Calculations on Ni3Pt4CoSi4 in Pm, monoclinic with DFT-LDA yield a density of states N(E) averaged over approximately EF ± 0.4 eV of 0.314 states/eV per atom. Calculations on Al10Pt2WMoTa2 in Fmm2, orthorhombic (external pressure of 5 GPa) with r²SCAN yield a density of states N(E) averaged over approximately EF ± 0.4 eV of 0.382 states/eV per atom. Calculations on Hf4WSe8Te2 in P3m1 with r2SCAN+rVV10 yield a density of states N(E) averaged over approximately EF ± 0.4 eV of 0.265 states/eV per atom. With MS-B86bl, we obtain for Ni2Co2RuSi10 in R3m, rhombohedral (external pressure of 12 GPa) a density of states N(E) averaged over approximately EF ± 0.4 eV of 0.243 states/eV per atom. With r2SCAN+rVV10, we obtain for Cu5Pt4Co3 in P3m1, trigonal (at the lattice parameters of Co3Ag4Cu5) a density of states N(E) averaged over approximately EF ± 0.4 eV of 0.674 states/eV per atom, a DOS spin polarization near EF of -30.55 % and a largest local magnetic moment (spin contribution) of 2.127 μB. Calculations on Ni3PdCo3Fe7 in P4mm, tetragonal with r²SCAN yield a density of states N(E) averaged over approximately EF ± 0.4 eV of 0.695 states/eV per atom, a DOS spin polarization near EF of -59.75 % and a largest local magnetic moment (spin contribution) of 3.010 μB. Calculations on Y3P2Bi in P-3m1, trigonal with HSE yield a density of states N(E) averaged over approximately EF ± 0.4 eV of 0.170 states/eV per atom. With r2SCAN+rVV10, we obtain for VWTa2S8 in Imm2, orthorhombic a density of states N(E) averaged over approximately EF ± 0.4 eV of 0.514 states/eV per atom. With r²SCAN, we obtain for Ba2AgKSb2 in P-6m2, hexagonal a density of states N(E) averaged over approximately EF ± 0.4 eV of 0.221 states/eV per atom. With HSE, we obtain for In4SbAs3Sn4S4 in R3m, rhombohedral a density of states N(E) averaged over approximately EF ± 0.4 eV of 0.089 states/eV per atom. With DFT-LDA, we obtain for W3NbSe7Te in P3m1, trigonal a density of states N(E) averaged over approximately EF ± 0.4 eV of 0.270 states/eV per atom. With DFT-LDA, we obtain for ZrSeTe in C2, monoclinic a density of states N(E) averaged over approximately EF ± 0.4 eV of 0.232 states/eV per atom.